Computed values

Q: What does r²SCAN+rVV10 give for V2AlC(10-10) (P63/mmc) on top of Nb2C(100) (Pnma)?
A: The work of separation (WoS) is 2.62 J/m2, the shortest interatomic distance across the interface is 2.04 Å and the contact potential across the interface is 0.87 eV.

Task: estimate the r²SCAN+rVV10 result for Mo2N(101) (I41/amd) on top of CuInTe2(110) (I-42d) (remark: this method failed a lab check: work of separation).
Answer: work of separation (WoS) 2.80 J/m2

Task: estimate the DFT (r2SCAN) result for Cr on a GaN(000-1) substrate.
Answer: areal energy density of the interface 1.55 J/m2

Task: estimate the hybrid DFT (HSE06) result for CdSiAs2(110) (I-42d) grown on CdGeAs2(110) (I-42d), lattice match 3 (remark: this method missed its lab check).
Answer: ΔEv (CdSiAs2 relative to CdGeAs2) -0.28 eV and ΔEc (CdSiAs2 relative to CdGeAs2) 0.73 eV

Task: estimate the a dielectric-dependent hybrid with spin–orbit coupling result for the BaTiO3–KxNa1−xNbO3 (x = 0.5) heterointerface on PbTi0.5Ge0.5O3(001).
Answer: ΔEv (BaTiO3 relative to K0.5Na0.5NbO3) 0.369 eV, calculated band gap Eg of BaTiO3 3.201 eV and calculated band gap Eg of K0.5Na0.5NbO3 3.146 eV

Q: What does r²SCAN+rVV10 give for monolayer InSe on RuAl(110) (remark: the sheet didn't stay whole)?
A: The unrelaxed W_sep is 2.236 J/m2, the vertical separation dz at the interface is 2.227 Å, the contact work function is 4.830 eV and the vacuum level with the sheet relative to that without it is 0.333 eV.

Task: estimate the r²SCAN+rVV10 with HSE06 band edges result for LiO(0001) (P63/mmc) grown on ZnSnP2(101) (I-42d).
Answer: ΔEv (LiO relative to ZnSnP2) -0.16 eV and ΔEc (LiO relative to ZnSnP2) 2.49 eV

Q: What does r²SCAN with HSE06 band edges give for GaW/a-SiO2 (remark: a learned potential made the glass; doubtful)?
A: The p-type Schottky barrier height is 4.868 eV.